Relaxed structures from a DFT study of the reaction N-SiMe(NMe2)2* + NH3 → N-SiMe(NH2)(NMe2)* + HNMe2 (co-reactant's ligand exchange; following N-H* + SiMe(NMe2)3 → N-SiMe(NMe2)2* + HNMe2; the grafted Si is bonded to one NH of the surface) on β-Si3N4(0001) with 6.0 NH2 and 6.0 NH per nm²

They can include metastable forms, forms that only their symmetry keeps from distorting, and reference structures, such as a clean host or a free molecule. Many lattices were held, and may come from another functional. Learned potentials proposed many of the starting structures, and made any amorphous part.

A slab (3 C, 55 H, 71 N and 46 Si atoms), relaxed in r2SCAN+rVV10 with the first 60 atoms held:
175
Lattice="13.1581 0 0 -6.5791 11.3953 0 0 0 27.5" pbc="T T F"
H 10.907 0.976 6
H 6.859 1.361 6
H 1.971 1.461 6
H 4.328 4.775 6
H 0.28 5.159 6
H 8.55 5.26 6
H -2.251 8.573 6
H 6.859 8.958 6
H 1.971 9.058 6
H 4.546 1.866 6.36
H -0.657 2.727 6.36
H 9.269 3.005 6.359
H -2.033 5.664 6.36
H 5.922 6.525 6.36
H 2.689 6.803 6.359
H 4.546 9.463 6.36
H -0.657 10.323 6.36
H -3.89 10.602 6.359
N 8.772 0 7.197
Si 10.487 0.212 7.197
Si 7.731 1.379 7.197
Si 1.52 2.207 7.197
N -0.203 2.392 7.197
N 4.609 2.426 7.197
N 8.752 2.779 7.197
N 2.193 3.798 7.197
Si 3.908 4.011 7.197
Si 1.152 5.177 7.197
Si 8.099 6.006 7.197
N -1.97 6.225 7.197
N 6.376 6.191 7.197
N 2.173 6.577 7.197
N -4.386 7.597 7.197
Si -2.672 7.809 7.197
Si 7.731 8.975 7.197
Si 1.52 9.804 7.197
N -0.203 9.989 7.197
N 4.609 10.023 7.197
N -4.406 10.375 7.197
N 4.386 0 8.649
N 10.985 1.02 8.649
N 1.97 1.372 8.649
N 6.783 1.406 8.649
Si 5.059 1.591 8.649
Si -1.152 2.42 8.649
Si 9.251 3.586 8.649
N -2.193 3.799 8.649
N 4.406 4.818 8.649
N 0.203 5.205 8.649
N 8.549 5.171 8.649
Si -1.52 5.389 8.649
Si 5.427 6.218 8.649
Si 2.672 7.384 8.649
N 4.386 7.597 8.649
N -2.173 8.617 8.649
N 1.97 8.969 8.649
N 6.782 9.003 8.649
Si 5.059 9.188 8.649
Si -1.152 10.017 8.649
Si -3.908 11.183 8.649
Si 10.494 0.2 10.104
Si 7.739 1.39 10.102
Si 1.505 2.208 10.101
N -0.219 2.392 10.093
N 4.618 2.413 10.093
N 8.762 2.791 10.094
N 2.193 3.799 10.133
Si 3.915 3.997 10.101
Si 1.16 5.19 10.101
Si 8.086 6.006 10.102
N -1.962 6.212 10.093
N 6.361 6.189 10.093
N 2.182 6.591 10.092
N -4.386 7.596 10.132
Si -2.665 7.798 10.1
Si 7.738 8.987 10.102
Si 1.505 9.802 10.107
N -0.219 9.99 10.092
N 4.617 10.009 10.094
N -4.401 10.389 10.093
N 2.194 11.393 10.14
N 4.381 0.003 11.638
N 10.996 0.998 11.56
N 1.947 1.375 11.555
N 6.797 1.424 11.557
Si 5.077 1.585 11.553
Si -1.163 2.41 11.553
Si 9.248 3.601 11.557
N -2.192 3.799 11.643
N 4.416 4.797 11.555
N 0.217 5.225 11.556
N 8.53 5.173 11.556
Si -1.504 5.386 11.554
Si 5.419 6.204 11.554
Si 2.671 7.402 11.55
N 4.388 7.594 11.642
N -2.168 8.601 11.552
N 1.94 8.969 11.567
N 6.794 9.019 11.557
Si 5.074 9.181 11.554
Si -1.168 10.01 11.55
Si -3.915 11.199 11.554
N -0.152 2.445 12.93
N 4.558 2.445 12.935
N 8.764 2.719 12.937
N 6.424 6.222 12.937
N -2.018 6.25 12.934
N 2.208 6.501 12.932
N -0.168 10.044 12.928
N 4.542 10.035 12.933
N -4.401 10.321 12.937
Si 10.482 0.224 13.026
Si 7.723 1.365 13.023
Si 1.538 2.21 13.017
Si 3.902 4.018 13.015
Si 1.15 5.156 13.014
Si 8.118 6.008 13.019
Si -2.68 7.823 13.014
Si 7.724 8.961 13.02
Si 1.519 9.809 13.037
N 8.772 0 13.206
N 2.198 3.796 13.182
N -4.386 7.598 13.181
H 4.135 1.811 13.615
H 9.517 2.672 13.626
H -0.483 3.14 13.602
H -2.436 5.618 13.618
H 3.001 6.389 13.571
H 6.088 6.908 13.615
H 4.144 9.4 13.624
H -3.64 10.275 13.617
H -0.522 10.704 13.62
H 1.862 7.904 14.18
N 10.977 1.112 14.421
N 6.709 1.315 14.419
N 2.092 1.373 14.422
H 11.951 1.393 14.408
N 4.343 4.926 14.418
N 0.151 5.107 14.421
N 8.683 5.176 14.423
N -2.228 8.719 14.419
N 1.965 8.897 14.418
N 6.717 8.895 14.424
H 1.781 0.418 14.544
H 6.037 2.061 14.535
H 5.323 5.148 14.541
H -0.513 5.859 14.548
H 8.379 4.221 14.561
H -1.241 8.897 14.558
H 6.059 9.652 14.558
H 10.758 0.638 15.292
H 7.163 1.079 15.291
H 2.009 1.901 15.281
H 3.927 4.595 15.279
H 0.646 4.904 15.28
H 8.638 5.71 15.281
H -2.662 8.388 15.272
H 7.211 8.685 15.283
H 2.349 11.384 15.521
Si 2.023 9.145 16.118
N 2.51 10.782 16.32
H 3.057 6.901 16.428
H 4.257 8.175 16.364
H -1.353 9.764 16.685
H -0.786 7.282 16.757
C 3.271 7.92 16.767
N 0.565 8.902 17.021
H -0.04 10.909 16.967
H 0.861 6.834 17.233
H 2.376 11.266 17.195
C -0.427 9.93 17.255
C 0.081 7.585 17.371
H 3.331 7.912 17.859
H -0.702 9.971 18.32
H -0.237 7.547 18.424
